{"compound": "Ge1 O8 Si2 Sn1", "space_group": "Pmmm", "method": "PBEsol", "mean electron effective mass [m_e]": 0.30}
{"compound": "S1 Se1 Zr1", "space_group": "P3m1", "system": "ultrathin sheet, 1 monolayer", "method": "PBE+D3(BJ)", "mean electron effective mass [m_e]": 0.41}